First-principles data

Task: estimate the rev-vdW-DF2 result for the F adatom on Nb(110) (1.6 F/nm², most stable site).
Answer: lowest of the three F normal-mode frequencies in a rigid host 170 cm⁻¹, middle of three vibrational eigenfrequencies with only the F atom free to move 216 cm⁻¹ and F local vibrational mode (LVM) frequency, highest of three, host frozen 338 cm⁻¹

Q: What does rev-vdW-DF2 give for the transition state for diffusion of F into the Al/Co-terminated CoAl(110) surface (the most weakly bound atom of an adsorbed layer of 4.4 F atoms/nm² (3 per cell), with the others left on the surface, between its most stable site up to 2.15 Å deep and that 2.15 to 4.3 Å deep) (remark: the saddle leads to a state with a displaced host atom)?
A: The lower of the two F vibrational frequencies perpendicular to the path (host atoms fixed) is 246 cm⁻¹ and the larger of the two fluorine normal-mode frequencies transverse to the reaction path with the host immobilized is 603 cm⁻¹.

Task: estimate the rev-vdW-DF2 result for F incorporated interstitially just under the mixed Ni–Si termination of NiSi(010) (in the b < a < c setting, F surface density 1.7 atoms/nm², most stable site at depth d, 2.15 Å ≤ d ≤ 4.3 Å).
Answer: lowest of the three F normal-mode frequencies in a rigid host 170 cm⁻¹, middle of three vibrational eigenfrequencies with only the F atom free to move 240 cm⁻¹ and F local vibrational mode (LVM) frequency, highest of three, host frozen 539 cm⁻¹

Task: estimate the rev-vdW-DF2 result for the saddle point for F migration into the Si/Ti-terminated (210) surface of TiSi (axes b < c < a, the most weakly bound atom of an adsorbed layer of 10.3 F atoms/nm² (10 per cell), with the others left on the surface, between its most stable site up to 2.15 Å deep and that 2.15 to 4.3 Å deep).
Answer: lower of the two F vibrational frequencies perpendicular to the path (host atoms fixed) 320 cm⁻¹ and larger of the two fluorine normal-mode frequencies transverse to the reaction path with the host immobilized 398 cm⁻¹

Task: estimate the rev-vdW-DF2 result for the F penetration TS at ScSi(010) (Sc-terminated) (axes c < a < b, 1.7 F atoms/nm², between its most stable site up to 2.15 Å deep and that 2.15 to 4.3 Å deep).
Answer: lower of the two F vibrational frequencies perpendicular to the path (host atoms fixed) 244 cm⁻¹ and larger of the two fluorine normal-mode frequencies transverse to the reaction path with the host immobilized 397 cm⁻¹

Q: What does DFT (r2SCAN) give for one additional F atom incorporated in an amorphous Ru₇₂B₂₈ matrix (in one cell, at the most stable site, with nearby atoms Ru 2.18, Ru 2.23, Ru 2.27, B 2.44, Ru 2.70, Ru 2.74, Ru 2.75 Å away) (remark: a most stable site has a host atom moved to another place, and a lower one may have been missed; a learned potential made the glass)?
A: The lowest of the three normal-mode frequencies of fluorine in a rigid host is 167 cm⁻¹, the rigid-host ν_vib(F) for the middle of the three modes is 239 cm⁻¹ and the ν_max of the three F modes (host fixed) is 311 cm⁻¹.